First-principles data

Compound & Symmetry & Method & Result \\
\hline
FeBr3 & R-3, No. 148 & r2SCAN+U+rVV10 & average Bader volume per Fe atom 10.3 Å³; average Bader volume per Br atom 33.2 Å³ \\
Mg5P8 & C2/m, No. 12 & r2SCAN meta-GGA & energy separation between the two highest valence bands 0.42 eV \\
Ca3Ni2Cu2P4 & P-3m1, No. 164 & r2SCAN meta-GGA & ε2 at 3 eV excluding the intraband (Drude) term 7.0; ε2 at 5 eV excluding the intraband (Drude) term 7.4 \\
Cs2LiHg3F12 & R-3, No. 148 & r2SCAN meta-GGA & E(VB) − E(VB−1) in the spin channel of the valence-band maximum 0.00 eV \\
Mg2PtGa3 & P6_3/mmc, No. 194 & r2SCAN meta-GGA & calculated E_gap with SO coupling 0.00 eV \\
Fr3Am2Cl8 & P-1, No. 2 & r2SCAN+rVV10 & DOS at the Fermi level (SOC included) 0.71 per eV per atom \\
Ti2PdSi2 & P4/mbm & r2SCAN meta-GGA & formation energy per atom -0.8 eV atom⁻¹ \\
MgTaCo2 & P4/mmm, No. 123 & r2SCAN meta-GGA & ε2 at 3 eV excluding the intraband (Drude) term 22; ε2 at 5 eV excluding the intraband (Drude) term 12 \\